Calculated properties

Q: What does r²SCAN give for Ta-doped Σ13 (510)[001] symmetric tilt grain boundary in fcc Cu (substituted for the most compressed Cu atom, one solute atom per 0.98 nm² of grain boundary) (remark: this method missed its lab check)?
A: The solute segregation energy, referenced to a substitutional site in bulk Cu (negative values favour segregation) is 0.75 eV.